Formula & System & Theory & Remark & Average in-plane normal stress (positive in tension) [GPa] \\
\hline
cell of 16 MgO formula units in the NaCl structure with 4 Be substituting for Mg & (001) layer commensurately strained to NbN, single SQS realization, P1 space group & GGA-PBEsol & not checked against measurements; the rock-salt cell is far from its ideal form & -0.6 \\